## Ge1 Sb2 Se1 Te3 [No. 160], (0001)-plane biaxial strain: -1%
rVV10 results
average volume per atom: 31 Å^3/atom

## As1 Br1 Mn2 [No. 160]
LDA results
average volume per atom: 20 Å^3/atom

## MgSnO3 [Pm-3m]
GGA-PBE results
average volume per atom: 13 Å^3/atom

## Co2 Mn1 [No. 164]
GGA-PBEsol results
average volume per atom: 10 Å^3/atom